Calculated properties

| compound | symmetry | system | method | result |
|---|---|---|---|---|
| IrGe | No. 194 | - | DFT-PBEsol | optical reflectance for 589 nm light 64.31 %; refractive index at 589 nm 2.055; optical constant k at λ = 589 nm 3.701; refractive index at 193 nm 2.158; optical constant k at λ = 193 nm 2.732 |
| Ga4N2PAs | Amm2 | - | DFT-PBEsol | optical reflectance for 589 nm light 29.27 %; refractive index at 589 nm 3.288; optical constant k at λ = 589 nm 0.454; refractive index at 193 nm 2.044; optical constant k at λ = 193 nm 2.613 |
| MnFeCo2Ge2 | No. 26 | superlattice with a 1 + 1 repeat | DFT-PBEsol | optical reflectance for 589 nm light 57.50 %; refractive index at 589 nm 2.981; refractive index at 193 nm 1.900; optical constant k at λ = 193 nm 2.298 |
| NbVCr4 | No. 216 | superlattice with a 1 + 1 repeat | DFT-PBEsol | optical reflectance for 589 nm light 68.19 %; refractive index at 193 nm 0.875; optical constant k at λ = 193 nm 2.728 |
| ZrNbAl | No. 129 | - | DFT-r2SCAN | optical reflectance for 589 nm light 48.56 %; refractive index at 589 nm 2.945; optical constant k at λ = 589 nm 2.709; refractive index at 193 nm 1.509; optical constant k at λ = 193 nm 1.892 |
| Sn2MoWO8 | No. 25 | superlattice with a 2 + 2 repeat | DFT-PBEsol | optical reflectance for 589 nm light 13.58 %; refractive index at 589 nm 0.983; optical constant k at λ = 589 nm 0.786; refractive index at 193 nm 1.696; optical constant k at λ = 193 nm 1.041 |
| Zr2MnZn | No. 123 | - | DFT (LDA) | optical reflectance for 589 nm light 56.46 %; refractive index at 589 nm 3.875; optical constant k at λ = 589 nm 3.440; refractive index at 193 nm 1.066; optical constant k at λ = 193 nm 2.298 |
| SnMoO4 | No. 109 | - | DFT-r2SCAN | optical reflectance for 589 nm light 11.17 %; refractive index at 589 nm 2.003; optical constant k at λ = 589 nm 0.038; refractive index at 193 nm 2.066; optical constant k at λ = 193 nm 0.927 |